Simulation summary

## Cu with native oxide, represented by Cu2O(100) bearing 5.6 bridging OH/nm², compared to a-SiO2 bearing 4.1 OH/nm², initial uptake of Mo(C6H6)2 with no inhibitor, at 10 Pa precursor
transition-state theory on optB88-vdW//r²SCAN+rVV10 (no better than guessing on published processes) results
remark: r2SCAN+rVV10 missed its lab check on sticking probabilities; first steps on ideal surfaces, not a film's selectivity; one patch of a glass that a learned potential made; the limits are for a further step that takes 1 s or no time; the slab has a lower form; this approach missed its lab check on selectivity; uptake on SiO2 may be too low; uptake on oxidised Cu may be too low
lower limit of log10 of the uptake rate on oxidised Cu over that on SiO2 at 150 °C: -11.3
lower limit of log10 of the uptake rate on oxidised Cu over that on SiO2 at 250 °C: -9.3
lower limit of log10 of the uptake rate on oxidised Cu over that on SiO2 at 350 °C: -7.7
upper limit of the common logarithm of the ratio of the uptake rate on oxidized copper to that on SiO2 at 150 °C: -6.9
upper limit of the common logarithm of the ratio of the uptake rate on oxidized copper to that on SiO2 at 250 °C: -3.6
upper limit of the common logarithm of the ratio of the uptake rate on oxidized copper to that on SiO2 at 350 °C: -0.6